Q: What does DFT (PBEsol) give for Al2AsSb in R3m (remark: doubtful: it includes the strain energy of another functional's geometry)?
A: The heat of formation is -0.24 eV per atom.

Q: What does PBE+D3(BJ) give for BiSb in Fm-3m?
A: The heat of formation is 0.02 eV per atom.

Q: What does DFT (PBEsol) give for Pb4GeSn3 in P2?
A: The heat of formation is 0.19 eV per atom.

Task: estimate the r2SCAN meta-GGA result for a 2D sheet of SnTe5 (remark: doubtful: it includes the strain energy of another functional's geometry).
Answer: heat of formation 0.14 eV per atom